Computed values

In the lab, Pd (Fm-3m) shows a bulk modulus of 180.8 GPa (fcc).
Q: What does DFT-PBE give for palladium (Pd)?
A: The bulk modulus B is 172 GPa.

Q: What does PET-OMat-S (machine-learned potential) give for Pt$_{2}$FeRe in #47 (remark: not the ground state)?
A: The bulk modulus B is 241 GPa.

Q: What does EAM (force field) give for Co2CuAl in P3m1?
A: The bulk modulus B is 90 GPa.

Task: estimate the PET-OMat-S (machine-learned potential) result for ordered Ta$_{0.5}$Nb$_{0.5}$C in #187.
Answer: bulk modulus B 228 GPa

Task: estimate the DFT-PBEsol result for Mg$_{2}$CaSb$_{2}$ in #164.
Answer: bulk modulus B 43 GPa

Q: What does PET-OMAD-S+D3(BJ) (machine-learned potential) give for ordered In$_{0.5}$Ga$_{0.5}$Se$_{0.75}$Te$_{0.25}$ in #156?
A: The bulk modulus B is 36 GPa.

Q: What does DFT-PBEsol give for SnGe2SiO8 in Cmmm?
A: The bulk modulus B is 229 GPa.

Q: What does PBE+D3 give for Hg$_{3}$S$_{2}$Se in #5?
A: The bulk modulus B is 22 GPa.

Task: estimate the SevenNet-0 (machine-learned potential) result for NaH6SO6F in R3.
Answer: bulk modulus B 46 GPa

Q: What does PET-MAD-S 1.6+D3(BJ) (machine-learned potential) give for Al$_{3}$As$_{2}$Sb in #44?
A: The bulk modulus B is 62 GPa.

Experiment gives CdS (wurtzite, P63mc) a bulk modulus of 62 GPa (298 K).
Task: estimate the DFT-r2SCAN result for zinc-blende cadmium(II) sulfide in #216.
Answer: bulk modulus B 61 GPa

Task: estimate the EAM (force field) result for TiTaCo6 in P4/mmm.
Answer: bulk modulus B 185 GPa

Q: What does PET-MAD-S 1.6 (machine-learned potential) give for AlGa$_{2}$PAs$_{2}$ in #156?
A: The bulk modulus B is 69 GPa.

Q: What does PET-OMat-S (machine-learned potential) give for PdFe2 in C2/m (remark: not the ground state; doubtful: it relaxed to a cell whose proportions differ from the given one's by over 8%)?
A: The bulk modulus B is 151 GPa.

Task: estimate the DFT-r2SCAN result for TaCo in Pm-3m (remark: not the ground state).
Answer: bulk modulus B 220 GPa

Q: What does PET-OMat-S (machine-learned potential) give for ordered Sc$_{0.5}$In$_{0.5}$N in #38?
A: The bulk modulus B is 178 GPa.

Task: estimate the MACE-MPA-0 (machine-learned potential) result for TiTa$_{2}$C$_{2}$Si in #107.
Answer: bulk modulus B 193 GPa

Q: What does DFT-PBEsol give for ordered Mg$_{0.75}$Zn$_{0.25}$O in #221?
A: The bulk modulus B is 165 GPa.

In experiments on Pt (Fm-3m), the bulk modulus is 280 GPa.
Q: What does DFT (LDA) give for platinum (Pt)?
A: The bulk modulus B is 303 GPa.

Q: What does DFT (LDA) give for hafnium diselenide (HfSe$_{2}$) in #194?
A: The bulk modulus B is 46 GPa.

Q: What does DFT-PBEsol give for CdSnS$_{2}$ in #123?
A: The bulk modulus B is 70 GPa.

Task: estimate the DFT-r2SCAN result for BiMgSr$_{2}$O$_{6}$ in #225.
Answer: bulk modulus B 119 GPa

Task: estimate the PBE+D3(BJ) result for Ga2TeSe in P3m1.
Answer: bulk modulus B 29 GPa

Q: What does PET-OMat-S (machine-learned potential) give for HfSnGe$_{2}$ in #160?
A: The bulk modulus B is 52 GPa.